- hexagonal InN(10-10)/monoclinic SrSiO$_{3}$(11-1) junction: r2SCAN+rVV10 ideal work of separation 0.881 J/m2, minimum interfacial distance 2.24 Å, interface dipole (ID) 0.462 eV
- Zr-ended CaZrO$_{3}$(010) (orthorhombic perovskite type) covered by Tl(0001): r2SCAN+rVV10 (remark: this method failed a lab check: a work of adhesion's change between two substrates) ideal work of separation 0.600 J/m2, W$_{adh}$ (upper limit 2 × metal surface energy) 0.596 J/m2, Young's contact angle 74.2 degrees